Calculated properties

Rb4TeO5 (space group P-1) / G0W0@r2SCAN / G0W0 electron lifetime at 15 eV above the CBM: 2.41 fs
NaAgTiSe3 (space group P-31m) / G0W0@r2SCAN / G0W0 electron lifetime at 15 eV above the CBM: 0.48 fs
Na2HgGeS4 (space group I-42m) / G0W0@r2SCAN / G0W0 electron lifetime at 15 eV above the CBM: 0.78 fs